Calculated properties

Pb substituting for Ag (next to 5 Ag and 7 Al) in Ag4Al5 [C2/m] (1 in 12) was studied in revTPSS (remark: doubtful: it includes the strain energy of another functional's geometry), where its substitution energy equals 1.16 eV. Within HSE06 hybrid DFT, Po_Te in AuCuTeSe₃ [P2₁/m, #11] (1-in-8 replacement) (remark: doubtful: it includes the strain energy of another functional's geometry) is found to have a substitution energy of 0.22 eV. Within GGA-PBEsol, Ta_Hf in ScHfZr₂ [P4/mmm, #123] (1-in-8 replacement) is found to have a substitution energy of 0.51 eV. Ga_Si (4-fold site) in La₂AuCu₄Si₃ [C222, #21] (1-in-9 replacement) was studied in r2SCAN meta-GGA, where its substitution energy equals -0.15 eV. Within HSE06 hybrid DFT, P_Te (site 3 of 7) in Cd₇ZnSeTe₇ [Cm, #8] (1-in-21 replacement) (remark: doubtful: it includes the strain energy of another functional's geometry) is found to have a substitution energy of 2.08 eV. P_N in a sheet of HfNAt (1-in-8 replacement) was studied in PET-MAD-S 1.6 (machine-learned potential), where its substitution energy equals 3.31 eV. Within PET-OMat-S (machine-learned potential), Sc_Zr (site 1 of 2) in Zr₄TiC₅ [C2/m, #12] (1-in-12 replacement) is found to have a substitution energy of 1.01 eV. Within r2SCAN+rVV10, Hf_Nb in fergusonite YNbO₄ (1-in-4 replacement) (remark: doubtful: it includes the strain energy of another functional's geometry) is found to have a substitution energy of 0.88 eV. Within r2SCAN meta-GGA, Se substituting for As (next to 3 As and 1 Fe) in FeAs4 [C2/m] (1 in 24) is found to have a substitution energy of 0.81 eV. Within optB86b-vdW, Ir_Zn in LiNbO3-type ZnTiO₃ (1-in-8 replacement) (remark: doubtful: it includes the strain energy of another functional's geometry) is found to have a substitution energy of 3.82 eV. N_S (site 3 of 5) in NbW₃S₅Te₃ [P3m1, #156] (1-in-15 replacement) was studied in rev-vdW-DF2 (remark: doubtful: it includes the strain energy of another functional's geometry), where its substitution energy equals 1.72 eV. Sb_Te (site 2 of 3) in Mg₃Cd₂ZnTe₆ [P4̄m2, #115] (1-in-24 replacement) was studied in SevenNet-0 (machine-learned potential), where its substitution energy equals 1.02 eV.